Computed values

Calculations on tetragonal potassium hexafluoroantimonate (space group #132) with r2SCAN shifted to the HSE06 gap yield an absorption threshold for vertical transitions at α = 1 μm⁻¹ of 8.03 eV, a calculated energy difference ΔE (absorption onset minus band gap) of 0.32 eV, an absorption threshold for vertical transitions at α = 10 μm⁻¹ of 8.46 eV, an absorption coefficient at 589 nm from direct transitions of 0.00 per μm and an ideal PCE at 0.5 μm absorber thickness (direct transitions only) of 0.0 %.

Calculations on MgHgSe2 (space group Cm) with r2SCAN+rVV10 yield an elastic stiffness constant C11 of 79.7 GPa, an elastic stiffness constant C12 of 35.5 GPa, an elastic stiffness constant C13 of 38.8 GPa, an elastic stiffness constant C22 of 77.4 GPa, an elastic stiffness constant C23 of 43.8 GPa and an elastic stiffness constant C33 of 68.3 GPa.

With r²SCAN, we obtain for MgZrCoRh intermetallic (space group #99) an E_f of -0.45 eV per atom.

With r²SCAN, we obtain for Y₂CoNi₃Ga₄ intermetallic (space group #115) a cell volume per atom of 16.1 Å3/atom.

With r²SCAN, we obtain for Pd₈SSi₂ (space group #12) an avg. Bader vol. (Pd) of 15.8 Å³, an avg. Bader vol. (Si) of 9.7 Å³ and an avg. Bader vol. (S) of 15.2 Å³.

With r2SCAN shifted to the HSE06 gap, we obtain for the cesium rubidium osmium oxide Cs₂RbOsO₄ (space group #5) a calculated energy difference ΔE (absorption onset minus band gap) of 0.16 eV, an absorption threshold for vertical transitions at α = 10 μm⁻¹ of 4.05 eV, an absorption coefficient at 589 nm from direct transitions of 0.94 per μm and an ideal PCE at 0.5 μm absorber thickness (direct transitions only) of 10.0 %.

Calculations on the barium strontium copper oxide BaSr₂Cu₃O₆ (space group #123) with r2SCAN+U yield a Ba 5p PDOS per atom integrated over occupied states of 5.9, a barycentre of the filled part of the Ba 5p band referenced to the Fermi energy of -10.88 eV, a Cu 3d PDOS per atom integrated over occupied states of 9.3, a barycentre of the filled part of the Cu 3d band referenced to the Fermi energy of -3.27 eV, an O 2p PDOS per atom integrated over occupied states of 5.2 and a barycentre of the filled part of the O 2p band referenced to the Fermi energy of -2.20 eV.

With r²SCAN, we obtain for CoAg₃Zn₄ intermetallic (space group #123) a normalized volume derivative of the magnetic moment, (V/M)(dM/dV) of 0.98 and a bulk modulus of 110 GPa.